Compound  System  Method  Remark  Binding energy (positive if bound) relative to interstitial H 5.8 Å into the amorphous InGaZn4O7 (Fermi level at the VBM of amorphous InGaZn4O7) [eV]  Binding energy (positive if bound) relative to interstitial H 5.8 Å into the amorphous InGaZn4O7 (Fermi level at mid-gap of amorphous InGaZn4O7) [eV]  Binding energy (positive if bound) relative to interstitial H 5.8 Å into the amorphous InGaZn4O7 (Fermi level at the CBM of amorphous InGaZn4O7) [eV]
magnesium substituting for zinc together with added hydrogen near the amorphous HfO₂/amorphous InGaZn₄O₇ interface  distance from interface 1 into the amorphous InGaZn₄O₇: 2.3 Å  HSE06 hybrid DFT  one site in one model; not checked against measurements  0.70  0.70  0.70